Compound & Space group & Method & Modulus of elasticity in shear [GPa] & Modulus of elasticity [GPa] & Poisson's coefficient ν & D$_{calc}$ [g cm⁻³] & Bulk modulus B [GPa] & Elastic anisotropy index Aᵁ \\
\hline
rubidium triiodide & Pnma & r2SCAN+rVV10 & 5.5 & 14.2 & 0.30 & 4.52 & 11.7 & 0.63 \\
Pd6GaBi & P4/mmm & r²SCAN & 48.5 & 132 & 0.36 & 12 & 159 & 0.46 \\